Simulation summary

monoclinic Ag8In2Sn in C2/m, (001) surface, 12.7 Å film by r2SCAN+D3(BJ) → WF 4.24 eV
trigonal MnFe in P-3m1, (10-10) surface, 8.5 Å film by GGA-PBEsol (remark: doubtful) → WF 4.75 eV
tetragonal Co5Pd in P4/mmm, (110) surface, 5.4 Å film by GGA-PBEsol → WF 4.91 eV
cubic Fr2NbBr6 in Fm-3m, (110) surface, 7.6 Å film by HISS → WF 4.73 eV